Calculated properties

Q: What does a mean-field microkinetic model on optB88-vdW//rev-vdW-DF2 (worse than guessing on published processes) give for thermal ALD of Ir on Ir(111) from IrCp(CO)2, then O2, then NH3 (doses: 10 Pa for 2 s then 100 Pa for 10 s then 100 Pa for 10 s, with 5 s purges) (remark: this model missed its lab check; the precursor already loosens a ligand as it lands; the model has no sink for the precursor's carbon, so any that stays limits growth; no growth of Ir, with solid C favoured; that may be false, as this functional puts deposition too far uphill)?
A: The net growth per cycle (GPC) of Ir at 100 °C is 0.00 atoms/nm² and the net growth per cycle (GPC) of Ir at 200 °C is 0.00 atoms/nm².

Task: estimate the r²SCAN-D4//ωB97X-D3(BJ) result for the gas-phase electron-impact dissociative ionization e + GeBr<sub>2</sub>I<sub>2</sub> → GeBr<sub>2</sub>I⁺ + I + 2e (remark: not checked against measurements).
Answer: thermodynamic energy threshold E<sub>thr</sub> at 0 K 10.26 eV

Task: estimate the transition-state theory on HSE06-D3(BJ)//r²SCAN+rVV10 result for the reaction C5H7O2* + H* → Hacac at a full inhibitor layer of acetylacetone (enol) (bound by Hacac + OH* → C5H7O2* + H2O; 3.0 per nm²) on hydroxylated m-ZrO<sub>2</sub>(-111) surface (4.5 bridging OH/nm²) (1.33 nm² surface unit cell) (remark: r2SCAN+rVV10 missed its lab check on layers' densities and losses; a higher saddle may lie on the way; from a constrained structure, not a true saddle; with estimated vibrations).
Answer: E<sub>a</sub>(forward, 250 °C) in the Arrhenius rate law 2.78 eV and log10[k₊ (s⁻¹)] for the forward reaction at 250 °C -13.3

Task: estimate the r²SCAN result for O vacancy in amorphous In–Zn–O with a cation ratio In:Zn of 5:1 (174-atom supercell, sample 3, E<sub>F</sub> at the CBM, referenced to ½O<sub>2</sub>) (remark: a learned potential made the glass; not checked against measurements; corrected for the glass's own relaxation).
Answer: E<sub>f</sub> at the most stable site (q = +2) 0.93 eV and E<sub>f</sub> at the most stable site (q = 0) 2.51 eV

Task: estimate the HSE06 on r²SCAN geometries result for an O atom (bonded to 2 Ga and 1 Zn at 1.86 to 2.04 Å) in amorphous mixed oxide of indium, gallium and zinc in the atomic proportions 1:3:2 (melt-quench model no. 1, without defects) (remark: such values missed their lab check; a learned potential made the glass).
Answer: electric quadrupole coupling constant C_Q of the O-17 nucleus -3.53 MHz

Task: estimate the r²SCAN on r²SCAN+rVV10 geometries result for a Cl atom (bonded to 3 Co of the surface) of reacted AlMe2Cl (split into CH3Al (on Co), CH3 (on Co) and Cl (on Co)) on bare Co(0001) (coverage 1.19 per nm²) (remark: other products may be lower).
Answer: Cl Bader charge (ground state) -0.57 e, final-state Bader charge of Cl, including the core-hole charge -0.06 e and adsorbate's uptake of Bader electrons in response to core ionisation (overstates the charge transfer) 0.57

Task: estimate the r²SCAN result for InTaSe<sub>2</sub> (#187) (at the r2SCAN equilibrium geometry) (remark: the lattice has imaginary phonons at 295 K in one or more functionals).
Answer: areal ballistic conductance for transport normal to the (0001) plane 0.226 ×10¹⁵ S/m², areal ballistic conductance for transport normal to the (10-10) plane 0.351 ×10¹⁵ S/m², areal ballistic conductance for transport normal to the (11-20) plane 0.351 ×10¹⁵ S/m² and areal ballistic conductance for transport normal to the (10-11) plane 0.356 ×10¹⁵ S/m²

Task: estimate the rev-vdW-DF2 result for CH2CC adsorbed on Al/Co-terminated CoAl(110) (remark: this method missed its lab check).
Answer: formation energy w.r.t. CH<sub>4</sub>(g) + H<sub>2</sub>(g) 3.62 eV

Task: estimate the optB88-vdW//r²SCAN+rVV10 result for the reaction O-H* + HfCp(NMe2)3 → O-Hf(C5H5)(NMe2)2* + HNMe2 (HfCp(NMe2)3 = (cyclopentadienyl)tris(dimethylamido)hafnium) at a full inhibitor layer of trimethoxy(propyl)silane (bound by Si(nPr)(OMe)3 + H* → SiC5H13O2* + CH4O; 2.8 per nm²) on amorphous SiO<sub>2</sub> with 4.1×10¹⁴ OH/cm² (1.45 nm² surface unit cell) (remark: not checked against measurements; one patch of a glass that a learned potential made; the slab has a lower form).
Answer: reaction energy to the fully separated products, referenced to the separated reactants 1.14 eV

Task: estimate the ωB97M(2)//PBE0-D3(BJ) result for the gas-phase reaction Cu(acac) + H2O → Cu(OH) + Hacac (acac: acetylacetonato) (remark: not checked against measurements).
Answer: enthalpy of reaction at 298 K 122.2 kJ/mol

Q: What does r²SCAN give for one N atom replacing one O atom in amorphous In-Ga oxide (In:Ga atomic ratio 1:5) (at an O site with original Ga–O bond lengths of 1.83, 1.95 and 1.95 Å) (remark: a learned potential made the glass; not checked against measurements, and a related check on crystals missed; one site in one model)?
A: The reaction energy E<sub>r</sub> for occupying the vacant O site from ½N<sub>2</sub> (charge state going from 0 to -1, electron chemical potential at the CBM, negative if downhill) is -0.20 eV and the reaction energy E<sub>r</sub> for occupying the vacant O site from ½N<sub>2</sub> (charge state going from +2 to -1, electron chemical potential at the CBM, negative if downhill) is 0.24 eV.

Q: What does rev-vdW-DF2 give for the loss of one H atom from adsorbed CH<sub>2</sub>C to the Pt(111) surface, leaving CHC* and H* (remark: this method missed its lab check)?
A: The transition-state energy relative to the adsorbed reactant is 1.50 eV.

Q: What does HSE06 on r²SCAN+rVV10 geometries give for monolayer GaSe-type AlTe on a polar monolayer of α-In2Se3 (1×1 on 1×1 cells, the polar layer strained to fit, the polar layer's dipole away from GaSe-type AlTe, which lies on its sixfold side) (remark: not checked against measurements)?
A: The valence band offset (GaSe-type AlTe's edge minus the polar layer's) is 1.176 eV, the valence band edge of GaSe-type AlTe relative to the vacuum below the polar layer is -4.553 eV, the conduction band offset (GaSe-type AlTe's edge minus the polar layer's) is 1.817 eV and the conduction band edge of GaSe-type AlTe relative to the vacuum below the polar layer is -2.227 eV.

Task: estimate the binary-encounter-Bethe (BEB) theory on Hartree-Fock orbitals with an ωB97M-V threshold result for gaseous B(SiH3)2 (name: bis(silyl)boron) (remark: not checked against measurements).
Answer: peak electron-impact TICS 11.1 Å² and electron kinetic energy at the ionisation cross-section peak (E<sub>peak</sub>) 59 eV

Task: estimate the PBEsol + Boltzmann transport result for MoPt<sub>2</sub> (#71) (remark: the same calculation in r2SCAN missed its lab check; the lattice has imaginary phonons at 295 K in one or more functionals).
Answer: electron-phonon resistivity at 373 K along [100] 11.1 μΩ-cm, electron-phonon resistivity at 373 K along [010] 21.3 μΩ-cm, ρ<sub>ph</sub> along the c axis at 373 K 31.2 μΩ-cm and direction-averaged phonon-limited resistivity at 373 K 17.8 μΩ-cm

Task: estimate the RPBE ΔSCF on r²SCAN+rVV10 geometries result for a C atom (bonded to 2 H, C and S) of intact adsorbed BuSH on TiN(100) (clean surface) (surface coverage 0.86 nm⁻²) (remark: not checked against measurements; the hole is probably overscreened in this small cell).
Answer: core-level C 1s binding-energy shift (relative to C bonded to 2 H, C and S in gaseous BuSH, after adding the adsorbate-free surface's work function) -2.20 eV

Q: What does transition-state theory on HSE06-D3(BJ)//r²SCAN+rVV10 give for 1-hexyne adsorbed on amorphous Si<sub>3</sub>N<sub>4</sub> with 4.3×10¹⁴ cm⁻² NH<sub>2</sub> and 4.3×10¹⁴ cm⁻² NH (in-plane cell area 1.16 nm², pressure of the gas 10 Pa) (remark: not checked against measurements; one patch of a glass that a learned potential made; the slab has a lower form)?
A: The log10(θ) at adsorption-desorption equilibrium for the intact molecule, 250 °C, reactions ignored is -5.4.

Q: What does PBEsol ΔSCF on r²SCAN geometries give for a Mo vacancy defect neighboring O replacing S (VMo–OS) in 2H-MoS<sub>2</sub> (#194) (2H polytype, at the measured lattice, charge -2, atom: Mo with 1 O at 1.91 Å and 5 S at 2.35 to 2.45 Å, 1.9 Å from the defect) (remark: such values missed their lab check, which had only other elements)?
A: The change in molybdenum 3d binding energy from its perfect-crystal value is -0.48 eV.

Q: What does r²SCAN+rVV10 give for a 3-atom molybdenum cluster adsorbed on θ-TaN(0001) whose next N sites are all filled by NH (most stable configuration found, no reaction with the surface) (remark: this method missed its lab check; rests on an intact structure that is metastable against reacting with the surface; the program warned about an electronic state; the slab's magnetism may be an artefact; an idealized termination)?
A: The island binding energy per atom with respect to well-separated adatoms (> 0 if bound) is 0.53 eV, the single-atom removal energy, referenced to an isolated adatom on the surface is 1.40 eV, the energy per atom relative to the bulk metal is 2.70 eV and the E<sub>b</sub> = (E<sub>slab</sub> + n E<sub>atom</sub> − E<sub>cluster</sub>/slab)/n is 3.29 eV.

Task: estimate the PBE0-D3(BJ) result for the gas-phase reaction Hf(NMe2)3(NEt2) → Hf(NMe2)3 + NEt2 (remark: not checked against measurements).
Answer: bond dissociation enthalpy at 298 K 373.2 kJ/mol and entropy of reaction at 298 K and 1 bar 195 J/(mol K)

Q: What does PBEsol give for Sn_n (n = 5) on O-precovered Ru(0001) (¼ ML O in hcp hollows, 2×2 periodicity) (most stable configuration found, no reaction with the surface) (remark: the same calculation in r2SCAN+rVV10 missed its lab check)?
A: The island binding energy per atom with respect to well-separated adatoms (> 0 if bound) is 0.06 eV, the single-atom removal energy, referenced to an isolated adatom on the surface is 0.26 eV and the energy required to break up into separate 3- and 2-atom clusters on the surface is -0.04 eV.

Task: estimate the PBEsol ΔSCF on r²SCAN+rVV10 geometries result for a Cl atom (in ClH2Si; bonded to Si, and to Zn of the surface) of reacted SiH2Cl2 (split into ClH2Si (on O and Zn) and Cl (on Ga)) on bare amorphous InGaZnO4 (coverage 0.86 per nm²) (remark: not checked against measurements; one small patch, and a learned potential made the glass; other products may be lower).
Answer: ΔE<sub>B</sub>(Cl 2p3/2) relative to Si-bonded Cl in SiH<sub>2</sub>Cl<sub>2</sub> gas -0.44 eV

Task: estimate the optB86b-vdW on r²SCAN geometries result for Mn diffusing by the vacancy mechanism in Ti<sub>2</sub>N (#136) (Ti-site substitutional–vacancy pair, vacancy also on the Ti site).
Answer: magnetic moment of Mn in the lowest-energy state 1.85 μ_B

Q: What does PBE0-D3(BJ)//ωB97X-D3(BJ) give for the gas-phase dissociative ionization e⁻ + 1-C4F8 → C2F5⁺ + C2F3 + 2 e⁻ (parent molecule: octafluoro-1-butene)?
A: The thermodynamic energy threshold E<sub>thr</sub> at 0 K is 13.66 eV.

Q: What does r²SCAN+rVV10 give for Pca21-phase Hf<sub>0.5</sub>Zr<sub>0.5</sub>O<sub>2</sub> doped with 6.25% Gd and 3.12% Ce (cation-site basis) and containing 1.56% compensating O vacancies (O-site basis) (zero pressure, one Zr<sub>15</sub>Hf<sub>14</sub>Gd<sub>2</sub>CeO<sub>63</sub> SQS) (remark: not checked against measurements)?
A: The mean electronic dielectric constant is 4.91.

Q: What does r²SCAN give for Sb on Re's site at the I2 stacking fault on (0001) in Re (P63/mmc)?
A: The net atomic charge of Sb from Bader analysis, site nearest the fault plane is 0.10 e, the nearest-neighbor distance of Sb on the site nearest the fault plane is 2.856 angstrom, the antimony Bader net charge away from the fault (bulk-like site) is 0.06 e, the shortest interatomic distance to Sb at a site far from the fault is 2.812 angstrom and the V<sub>rel</sub> (far from the fault) is 4.8 Å3.

Q: What does LDA give for wurtzite AlN co-doped with Mg (8.33% of cation sites) and Si (8.33% of cation sites) ((0001) film, equibiaxial strain +3%, one SQS realization, cell contents Al<sub>40</sub>Mg<sub>4</sub>Si<sub>4</sub>N<sub>48</sub>) (remark: not checked against measurements)?
A: The static k value perpendicular to the c-axis at fixed strain is 8.88 and the ε<sub>33</sub>^S (static) is 10.50.

Task: estimate the DD-RSH-CAM result for Hf on Mg's site in rutile MgF2 (P42/mnm).
Answer: nearest-neighbor Hf-F distance (charge state +2) 1.98 angstrom, magnitude of the Hf displacement from its lattice site for defect charge +2 0.01 angstrom, nearest-neighbor Hf-F distance (charge state +1) 2.03 angstrom, magnitude of the Hf displacement from its lattice site for defect charge +1 0.01 angstrom, nearest-neighbor Hf-F distance (charge state 0) 2.14 angstrom and magnitude of the Hf displacement from its lattice site for defect charge 0 0.02 angstrom

Task: estimate the rev-vdW-DF2 result for adsorbed CHCHC on Si–Ti-terminated C54-TiSi<sub>2</sub>(131) (lattice constants ordered a < b < c) (remark: this method missed its lab check).
Answer: formation energy w.r.t. CH<sub>4</sub>(g) + H<sub>2</sub>(g) 3.02 eV

Q: What does PBEsol give for a single Hf adatom on Hf(0001)?
A: The d<sub>TS</sub>(ad–Hf), shortest, lowest-barrier hop is 2.70 angstrom, the adatom height at the transition state of the easiest hop, relative to the clean surface's outermost atom is 2.11 angstrom and the adatom spin moment magnitude (Hirshfeld) at the lowest-barrier hopping saddle point is 0.00 μ_B.

Task: estimate the RPBE at r²SCAN's lattice result for an interstitial H atom neighboring a substitutional Pt dopant (H<sub>i</sub>–Pt<sub>Si</sub>) in Si (Cs geometry, charge q = +1) (remark: the structure may be metastable in r2SCAN; may depend on the cell's size and k-points).
Answer: H–Pt bond length at the defect 1.691 angstrom

Task: estimate the PBEsol result for D022 Al<sub>3</sub>Hf (at the r2SCAN equilibrium geometry).
Answer: areal ballistic conductance for transport normal to the (001) plane 0.471 ×10¹⁵ S/m², areal ballistic conductance for transport normal to the (100) plane 0.520 ×10¹⁵ S/m², areal ballistic conductance for transport normal to the (110) plane 0.462 ×10¹⁵ S/m², areal ballistic conductance for transport normal to the (101) plane 0.515 ×10¹⁵ S/m² and areal ballistic conductance for transport normal to the (111) plane 0.471 ×10¹⁵ S/m²